Q: What does rev-vdW-DF2 give for cyclo[C(CHC)CCCHCH]/Ru(10-15) with 8.9 O/nm² preadsorbed (cell cross-section 1.35 nm^2) (remark: the layer rearranges into a higher form than its reference, and a lower one may exist; the search may have missed a lower arrangement of the layer)?
A: The net charge of the adsorbed species by Bader analysis is -1.09 e, the work-function difference between the surface with and without the adsorbate is -0.54 eV and the wavenumber of the stiffest harmonic adsorbate mode is 3120 cm^-1.

Q: What does rev-vdW-DF2 give for F-precovered Ir(111) (13.6 F per nm²) with adsorbed HI (cell cross-section 1.03 nm^2) (remark: an adsorbed state may be short-lived)?
A: The net charge of the adsorbed species by Bader analysis is 0.69 e, the work-function difference between the surface with and without the adsorbate is -1.18 eV and the wavenumber of the stiffest harmonic adsorbate mode is 2107 cm^-1.